TlPbI3 (space group Pm-3m) / MS2 / lowest zone-center optical phonon frequency (negative if imaginary) -39.98 1/cm
SnF2Br2 (space group Cmmm), +2.4% biaxial strain in the (010) plane / r²SCAN+D3(BJ) / lowest zone-center optical phonon frequency (negative if imaginary) 51.47 1/cm
Ge5Si (space group Imm2), -1% uniaxial strain along [100] / PET-MAD-S 1.6 (machine-learned potential) / lowest zone-center optical phonon frequency (negative if imaginary) 80.80 1/cm
Cd4SSeTe2 (space group P-42m) / PET-OMat-S+D3(BJ) (machine-learned potential) / lowest zone-center optical phonon frequency (negative if imaginary) 30.84 1/cm